DFT results

crystal & functional & remark & thermochemical threshold Eth(0 K) [eV] \\
\hline
the gas-phase dissociative ionization e⁻ + CoF2(OH) → CoF2 + OH⁺ + 2 e⁻ & r²SCAN-D4//ωB97X-D3(BJ) & not checked against measurements & 15.71 \\
electron-induced loss of a singly charged fluorine cation from gas-phase BFCl leaving neutral BCl and 2 free electrons & ωB97M-V//ωB97X-D3(BJ) & not checked against measurements & 22.73 \\
gas-phase dissociative electron attachment e⁻ + SiH3(OtBu) → SiH3 + OtBu⁻ & ωB97M-V//ωB97X-D3(BJ) & not checked against measurements & 2.98 \\
gas-phase dissociative ionization e⁻ + RuCp2 → RuCp⁺ + Cp + 2 e⁻ & B2GP-PLYP-D3(BJ)//ωB97X-D3(BJ) & not checked against measurements & 11.89 \\